Calculated properties

1. InIr₂Ti₆ (No. 12): DFT (r2SCAN) occupation n_3d per Ti atom 2.9, band center ε_3d − EF of occupied Ti states -1.68 eV, occupation n_5d per Ir atom 8.0, band center ε_5d − EF of occupied Ir states -3.72 eV, occupation n_5s per In atom 1.2, band center ε_5s − EF of occupied In states -6.50 eV